Computed values

crystal	symmetry	case	theory	remark	result
orthorhombic MgNiIn	Pnma	(100) facet, 4.3 Å thick film	DFT (LDA)	doubtful	density of states N(E) averaged over approximately EF ± 0.2 eV 0.756 states/eV per atom
monoclinic Al2O3 (aluminum(III) oxide)	Pm	cadmium substituting for aluminum (Cd_Al) (site 6 of 6), substituted fraction x = 1/12	DFT-PBEsol	-	net μ_spin per cell 1 Bohr magnetons; maximum spin magnetic moment on a single atom 0.234 Bohr magnetons
monoclinic CsZnBr3	C2/m	(001) facet, 5.8 Å thick film	DFT (r2SCAN)	-	E_vac − E_CBM 1.80 eV
orthorhombic Cu3NbS2Te2	Cmm2	bismuth substituting for tellurium (Bi_Te), substituted fraction x = 1/8	hybrid DFT (HSE06)	-	calculated maximum bandgap in the neighbourhood of the Fermi energy 1.276 eV; calculated ε(lowest unoccupied) − ε(highest occupied) 0.000 eV
MgRuSi4	Fmmm	neutral Mg vacancy, 24-atom cell	r2SCAN+rVV10	-	density of states N(E) averaged over approximately EF ± 0.4 eV 0.198 states/eV per atom
SrCo2Ga2	-	thin (100)-oriented layer, around 10 Å in thickness	DFT (LDA)	-	net spin moment 0.11 μB per atom
rhombohedral Ga2Al3N4P	R3m	carbon substituting for nitrogen (C_N) (site 3 of 4), substituted fraction x = 1/12	hybrid DFT (HSE06)	-	density of states N(E) averaged over approximately EF ± 0.4 eV 0.035 states/eV per atom
tetragonal Ta3Co2Cu	P4/mmm	-	hybrid DFT (HSE06)	-	calculated bandgap energy 0.00 eV